Computed values

1. ZnHgSTe (space group #160): r2SCAN meta-GGA lattice parameter a 4.268 Å, lattice parameter c 20.70 Å, calculated density 6.495 g/cc, mean nearest-neighbour distance 2.465 Å
2. Ru3Ge (space group Fm-3m): r2SCAN meta-GGA enthalpy of formation 0.15 eV/atom
3. GaHgCdCuSe4 (space group #82): GW (G₀W₀@HSE06) calculated direct gap Eg,dir 0.891 eV
4. Ru6Cd5P (space group Immm): PET-OMat-S (machine-learned potential) isotropic shear modulus μ (Hill approximation) 48.54 GPa, E_VRH 129.5 GPa, Poisson's ratio (Voigt–Reuss–Hill average) 0.334, isotropic aggregate VP 4.407 km/s, transverse elastic wave velocity in the polycrystal 2.202 km/s, θD from the mean sound velocity 288.4 K